Calculated properties

At the HSE06 level, the In-Lu pair (In_Hf–Lu_Hf) in monoclinic HfO2 in P21/c (remark: the host may rearrange around In_Hf–Lu_Hf(0)) shows a binding energy (positive if they attract) (In_Hf(0) + Lu_Hf(0) → In_Hf–Lu_Hf(0)) of 1.31 eV.
According to r²SCAN, Pt on Si's site next to Se on Si's site in diamond cubic Si in Fd-3m has a binding energy (positive if they attract) (Pt_Si(0) + Se_Si(+2) → Pt_Si–Se_Si(+2)) of 1.01 eV, a binding energy (positive if they attract) (Pt_Si(0) + Se_Si(+1) → Pt_Si–Se_Si(+1)) of 1.11 eV and a binding energy (positive if they attract) (Pt_Si(-1) + Se_Si(+1) → Pt_Si–Se_Si(0)) of 1.23 eV.
According to r²SCAN, the Zn-H pair (Zn_Ga–H_i) in monoclinic Ga2O3 has a binding energy (positive if they attract) (Zn_Ga(0) + H_i(+1) → Zn_Ga–H_i(+1)) of 0.38 eV and a binding energy (positive if they attract) (Zn_Ga(-1) + H_i(+1) → Zn_Ga–H_i(0)) of 0.75 eV.
According to HSE06, the Si-Si pair (Si_Hf–Si_Hf) in ordered Hf0.5Zr0.5O2 in Pc (compositionally ordered alloy) (remark: the host may rearrange around Si_Hf–Si_Hf(+2)) has a binding energy (positive if they attract) (Si_Hf(+1) + Si_Hf(+1) → Si_Hf–Si_Hf(+2)) of 0.75 eV.
At the HSE06 level, the C-F pair (C_O–F_i) in monoclinic ZrO2 in P21/c (remark: C_O–F_i can rearrange into a lower defect; F_i can rearrange into a lower defect) shows a binding energy (positive if they attract) (C_O(-2) + F_i(-1) → C_O–F_i(-3)) of -0.15 eV.
According to HSE06, the Ge-Sn pair (Ge_Si–Sn_Si) in alpha-quartz SiO2 in P3221 (remark: the host may rearrange around Ge_Si–Sn_Si(-2); a lower state of Ge_Si–Sn_Si(-2) may be missing) has a binding energy (positive if they attract) (Ge_Si(-1) + Sn_Si(-1) → Ge_Si–Sn_Si(-2)) of 0.86 eV.